{"compound": "trigonal hafnium thallium nitride (Hf2Tl2N)", "space_group": "P-3m1, #164", "method": "DFT-r2SCAN", "net spin moment [Bohr magnetons per atom]": 0.00}